Calculated properties

crystal; space group; theory; theoretical band gap [eV]
hexagonal InNbS₂; P6̄m2; r2SCAN; 0.0
monoclinic P₂TeS₂; C2/m; HSE06; 1.2